Simulation summary

purple plague [Fm-3m, cubic], bismuth impurity atoms dissolved, rich limits from the elemental reference phases or the onset of spontaneous vacancy formation, neglecting secondary compound phases
functional: RPBE on r2SCAN geometries
remark: the same calculation in r2SCAN missed its lab check; this route is in doubt
Q (V_Al mechanism, equilibrium, Au-rich, from the most stable site): 1.11 eV
activation energy for Al-vacancy-mediated diffusion at equilibrium under Al-rich conditions, referenced to the most stable site: 2.06 eV